Task: estimate the r²SCAN result for Sr2PdSe (strontium palladium selenide) in I4_1/amd.
Answer: density 4.92 g/cm³, energy above competing phases 137 meV/atom and cohesive energy 3.91 eV/atom

Task: estimate the r²SCAN result for Hf2ZrO6 (hafnium zirconium oxide) in P4_2/mnm.
Answer: density 7.93 g/cm³, energy above competing phases 48 meV/atom and cohesive energy 7.67 eV/atom

Task: estimate the r²SCAN+rVV10 result for GdSnI8O23F in P1.
Answer: density 5.07 g/cm³, energy above competing phases 53 meV/atom and cohesive energy 3.28 eV/atom

Task: estimate the r²SCAN result for CsSc2Hf2N5 in R-3m.
Answer: density 7.90 g/cm³, energy above competing phases 20 meV/atom and cohesive energy 6.29 eV/atom

Task: estimate the r²SCAN result for Ru15Os16IrSi32 in Im-3m.
Answer: density 11.70 g/cm³, energy above competing phases 33 meV/atom, cohesive energy 6.44 eV/atom and states at Fermi level 0.12 per eV per atom

Task: estimate the r²SCAN result for MoIr in P4/mmm.
Answer: density 16.22 g/cm³, energy above competing phases 22 meV/atom, cohesive energy 6.69 eV/atom and states at Fermi level 0.45 per eV per atom

Q: What does r²SCAN give for Sc9Sn2N8 (scandium tin nitride) in P-3m1?
A: The density is 4.95 g/cm³, the energy above competing phases is 31 meV/atom, the cohesive energy is 6.15 eV/atom and the states at Fermi level is 0.21 per eV per atom.

Task: estimate the r²SCAN result for LiMgInTeO6 in R3.
Answer: density 5.57 g/cm³ and cohesive energy 4.41 eV/atom